DFT results

Sr4Al2InPbBi8 (space group Pmm2); MACE-MPA-0 (machine-learned potential) (remark: doubtful: the cell and its end members may not have kept one structure); formation energy referenced to the Pmma phases of Sr2AlInBi4 and Sr2AlPbBi4 -0.401 meV/atom